Simulation summary

An O vacancy holding one H (charge 0; as H on metal; the missing O was bonded to 1 In, 1 Ga and 1 Zn; nearest metals Zn at 1.4 Å, Ga at 2.0 Å, In at 3.0 Å, In at 3.2 Å and Ga at 3.3 Å) in a-InGaZnO4 (cooling rate 270 K/ps) was studied in DFT-r2SCAN (remark: not checked against measurements; a learned potential made the glass; it may ionize in a larger cell; this form is never the stable one in HSE06), where its standard deviation of the whole ESR pattern from In, Ga and H hyperfine splittings equals 346.0 mT, its standard deviation of the whole ESR pattern from In, Ga and H hyperfine splittings (without the nucleus that adds most) equals 131.6 mT and its participation ratio of the spin (as a share of a cell of about 170 atoms) equals 0.054.